r²SCAN+rVV10 predicts that rhombohedral RbNdSe2 (0001)/rhombohedral RbTbSe2 (0001), fit 3 has a work of separation of 1.18 J m-2, a shortest film–substrate distance of 3.40 Å and an interface dipole barrier of -0.0417 eV.
r²SCAN+rVV10 gives Fm-3m Au(100) on Fm-3m VN(100) a work of separation of 1.49 J m-2, a shortest film–substrate distance of 2.76 Å and a contact potential across the interface of 1.36 eV.
r²SCAN+rVV10 predicts that thallium (0001) on a WC-terminated ζ-Fe2N-structured ditungsten carbide (110) substrate has a work of separation of 1.67 J m-2, an adhesion work (no more than twice the surface energy of the metal) of 0.938 J m-2, a wetting angle of 0 degrees and a separation between the metal and substrate slabs of 1.98 Å.
r²SCAN+rVV10 predicts that pyrochlore lanthanum zirconate (110)/tetragonal Si3Ge (112) [diamond structure (110)] has a work of separation of 1.36 J m-2, a shortest film–substrate distance of 1.72 Å and an interface dipole barrier of -2.06 eV.
r²SCAN+rVV10 gives monoclinic vanadium pentoxide (001)/orthorhombic AlGaN2 (010) [wurtzite (10-10)] a work of separation of 0.528 J m-2, a shortest film–substrate distance of 1.95 Å and an interface dipole barrier of 1.36 eV.
r²SCAN+rVV10 predicts that Pnma YF3(010) on Fm-3m RbCl(100) has a work of separation of 0.266 J m-2, a shortest film–substrate distance of 2.84 Å and an interface dipole barrier of 1.08 eV.
r²SCAN+rVV10 predicts that Pa-3 ZnSe2(100) on I-42m Cu2CdSnTe4(001) has a work of separation of 0.553 J m-2, a shortest film–substrate distance of 2.42 Å and an interface dipole barrier of 0.0485 eV.
r²SCAN+rVV10 gives tetragonal copper dialuminide (211)/hexagonal InGaO3 (0001) (remark: this method failed a lab check: work of separation) a work of separation of 2.33 J m-2.